Task: estimate the r2SCAN result for KNdS2O8 in P-1, triclinic.
Answer: DOS effective mass md* of the conduction band 11 mₑ, NC (300 K) 9.4e+20 cm⁻³, energy separation between the two lowest conduction bands 0.12 eV, hole eff. mass 13 mₑ, valence-band density-of-states effective mass 12 mₑ and Nv at room temperature 1.1e+21 cm⁻³

Q: What does r2SCAN give for YSrF5 in P4/mmm, tetragonal?
A: The DOS effective mass md* of the conduction band is 1.3 mₑ, the NC (300 K) is 3.5e+19 cm⁻³, the energy separation between the two lowest conduction bands is 0.68 eV, the hole eff. mass is 8.5 mₑ, the valence-band density-of-states effective mass is 13 mₑ and the Nv at room temperature is 1.1e+21 cm⁻³.

Q: What does r2SCAN+rVV10 give for Al2AgLiTe4 in I-4, tetragonal?
A: The DOS effective mass md* of the conduction band is 0.33 mₑ, the NC (300 K) is 4.8e+18 cm⁻³, the energy separation between the two lowest conduction bands is 0.05 eV, the hole eff. mass is 0.78 mₑ, the valence-band density-of-states effective mass is 0.97 mₑ and the Nv at room temperature is 2.4e+19 cm⁻³.

Task: estimate the r2SCAN+rVV10 result for C10H12N8O4 in C2/c, monoclinic.
Answer: DOS effective mass md* of the conduction band 12 mₑ, NC (300 K) 1e+21 cm⁻³, energy separation between the two lowest conduction bands 0.00 eV, hole eff. mass 24 mₑ, valence-band density-of-states effective mass 17 mₑ and Nv at room temperature 1.8e+21 cm⁻³